{"formula": "O migration along the Σ9 (114)[1-10] symmetric tilt GB of bcc W", "xc": "RPBE", "remark": "the same calculation in r2SCAN missed its lab check", "Q along [1-10] (formation + migration) [eV]": 0.87, "Q along [22-1] (formation + migration) [eV]": 2.88, "change in diffusion activation energy from bulk to boundary (direction of lowest activation energy) [eV]": 0.67, "minimum Qgb plus segregation energy, relative to lattice diffusion [eV]": -2.17}
{"formula": "Si diffusion along the coincidence interface of Rh(111) with Al-terminated α-Al2O3(0001)", "case": "matched at 3:1 surface cells, rotated by 30°, Al2O3 strained by -2.2% and -2.2%", "xc": "PBEsol", "remark": "the same calculation in r2SCAN missed its lab check; an idealized interface; the cell's two interfaces act on each other across the thin layer", "Q along [-101] (formation + migration) [eV]": 2.34, "Q along [1-21] (formation + migration) [eV]": 2.34, "change in diffusion activation energy from bulk to boundary (direction of lowest activation energy) [eV]": -0.90, "minimum Qgb plus segregation energy, relative to lattice diffusion [eV]": -1.30}
{"formula": "O diffusion along the Σ17 (530)[001] symmetric tilt grain boundary in bcc Mo", "xc": "r2SCAN", "remark": "this method missed its lab check", "Q along [001] (formation + migration) [eV]": 1.13, "Q along [3-50] (formation + migration) [eV]": 1.27}
{"formula": "Ta diffusion in bulk Ir", "xc": "r2SCAN", "remark": "this method missed its lab check", "activation energy for diffusion (including any defect formation energy) [eV]": 4.38}
{"formula": "diffusion of Ta along the Σ9 (221)[1-10] symmetric tilt grain boundary of fcc Rh", "xc": "RPBE", "remark": "the same calculation in r2SCAN missed its lab check", "Q along [1-10] (formation + migration) [eV]": 2.45, "Q along [11-4] (formation + migration) [eV]": 2.48, "change in diffusion activation energy from bulk to boundary (direction of lowest activation energy) [eV]": -1.00, "minimum Qgb plus segregation energy, relative to lattice diffusion [eV]": -1.19}
{"formula": "H diffusion along the coincidence interface of Ir(111) with β-Si3N4(0001)", "case": "matched at 25:3 surface cells, rotated by 30°, Si3N4 strained by 3.2% and 3.2%", "xc": "PBEsol", "remark": "the same calculation in r2SCAN missed its lab check; an idealized interface; some host atoms leave their sites in the lowest form", "Q along [-101] (formation + migration) [eV]": 1.24, "Q along [1-21] (formation + migration) [eV]": 1.24, "change in diffusion activation energy from bulk to boundary (direction of lowest activation energy) [eV]": 0.81, "minimum Qgb plus segregation energy, relative to lattice diffusion [eV]": -1.03}
{"formula": "Al diffusion along the coincidence interface of Cu(111) with Ru(0001)", "case": "matched at 13:12 surface cells, rotated by 16.1°, Ru strained by -2.7% and -2.7%", "xc": "r2SCAN", "remark": "this method missed its lab check; an idealized interface", "Q along [-101] (formation + migration) [eV]": 1.61, "Q along [1-21] (formation + migration) [eV]": 1.61, "change in diffusion activation energy from bulk to boundary (direction of lowest activation energy) [eV]": -0.27, "minimum Qgb plus segregation energy, relative to lattice diffusion [eV]": -0.64}
{"formula": "diffusion of oxygen in bulk ruthenium", "xc": "rev-vdW-DF2", "remark": "the same calculation in r2SCAN missed its lab check", "activation energy for diffusion (including any defect formation energy) [eV]": 1.01}
{"formula": "C interfacial diffusion along the coincidence boundary between Ir(111) and 3C-SiC(111) terminated by Si", "case": "4:3 coincidence cell, rotation angle 30°, SiC strained by 1.9% and 1.9%", "xc": "RPBE", "remark": "the same calculation in r2SCAN missed its lab check; an idealized interface", "Q along [-101] (formation + migration) [eV]": 1.22, "Q along [1-21] (formation + migration) [eV]": 1.22, "change in diffusion activation energy from bulk to boundary (direction of lowest activation energy) [eV]": -0.26, "minimum Qgb plus segregation energy, relative to lattice diffusion [eV]": -1.02}
{"formula": "Si diffusion along the coincidence interface of Al(111) with Ti-terminated TiN(111)", "case": "matched at 13:12 surface cells, rotated by 16.1°, TiN strained by -1.7% and -1.7%", "xc": "PBEsol", "remark": "the same calculation in r2SCAN missed its lab check; an idealized interface", "Q along [-101] (formation + migration) [eV]": 1.45, "Q along [1-21] (formation + migration) [eV]": 1.45}
{"formula": "boron interfacial diffusion at the coincidence-lattice interface of Cu(111) against Ta-terminated WC-type TaN(0001)", "case": "4:3 coincidence cell, rotation angle 30°, TaN strained by -0.6% and -0.6%", "xc": "RPBE", "remark": "the same calculation in r2SCAN missed its lab check; an idealized interface; may depend on the cell's width", "Q along [-101] (formation + migration) [eV]": 0.29, "Q along [1-21] (formation + migration) [eV]": 0.29, "change in diffusion activation energy from bulk to boundary (direction of lowest activation energy) [eV]": -0.59, "minimum Qgb plus segregation energy, relative to lattice diffusion [eV]": -2.02}
{"formula": "Si self-diffusion along the Σ9 (221)[1-10] symmetric tilt grain boundary in diamond-cubic Si", "case": "in the 0 charge state", "xc": "DD-PBE0", "remark": "not checked against measurements", "Q along [1-10] (formation + migration) [eV]": 3.19, "Q along [11-4] (formation + migration) [eV]": 3.97}